Simulation summary

r²SCAN gives Fe at an interstitial site in cubic gallium arsenide a nearest-neighbour Fe–As distance, charge state +2 of 2.46 Å, a nearest-neighbour Fe–Ga distance, charge state +1 of 2.52 Å and a nearest-neighbour Fe–Ga distance, charge state 0 of 2.46 Å.
r²SCAN predicts that Fe on Al's site in zinc-blende AlAs (space group F-43m) has a nearest-neighbour Fe–As distance, charge state 0 of 2.44 Å, a Fe dopant offset from the lattice site at q = 0 of 0.02 Å, a nearest-neighbour Fe–As distance, charge state -1 of 2.44 Å and a Fe dopant offset from the lattice site at q = -1 of 0.03 Å.
HSE06 predicts that substitutional Fe on the Ga site in CuAu-I Ga0.5Al0.5As (an ordered alloy) has a nearest-neighbour Fe–As distance, charge state 0 of 2.45 Å, a Fe dopant offset from the lattice site at q = 0 of 0.01 Å, a nearest-neighbour Fe–As distance, charge state -1 of 2.46 Å and a Fe dopant offset from the lattice site at q = -1 of 0.01 Å.